The band of the C-H stretch of CH bonded to two C and O (one mode per cell) at the reacting site after the step O-SiMe3* + AlMe2(OiPr) → O-AlMe(OiPr)* + SiMe4 (earlier: SiMe3(NMe2) binds at O-H and loses NMe2 as HNMe2) on (101) surface of α-cristobalite SiO2 with 4.9 Q³ silanols/nm² (A_cell = 1.6 nm²) was studied in r²SCAN+rVV10 (remark: the product may have lower forms), where its d_avg of the bonds involved in the stretching mode equals 1.102 Å and its Cartesian IFC between the bonded atoms in the bond direction equals 27.1 eV/Å².

The band of the antisymmetric Al-O stretch of O bonded to three Al and Mo (2 modes per cell) at the reacting site after the step MoCl5 → MoCl4* + Cl* on α-Al2O3(0001) surface without adsorbates (A_cell = 1.4 nm²) was studied in DFT (PBEsol) (remark: the product may have lower forms), where its d_avg of the bonds involved in the stretching mode equals 1.841 Å.